Simulation summary

According to r²SCAN+rVV10, ordered Ge0.875Si0.125Te in Fm-3m has a ρ of 6.23 g/cm^3, an energy above the convex hull of competing phases of 85 meV atom⁻¹ and an E_coh per atom of 3.32 eV/atom.
At the DFT (r2SCAN) level, Ti6Ga2P in P-62m shows a ρ of 5.32 g/cm^3, an energy above the convex hull of competing phases of -10 meV atom⁻¹, an E_coh per atom of 4.85 eV/atom and a density of states at the Fermi level of 0.68 per eV per atom.